Computed values

Within DD-r²SCANH, CaO2 (calcium peroxide) [No. 63] (keeping the SrO2 lattice) is found to have a calculated band gap of 6.4 eV.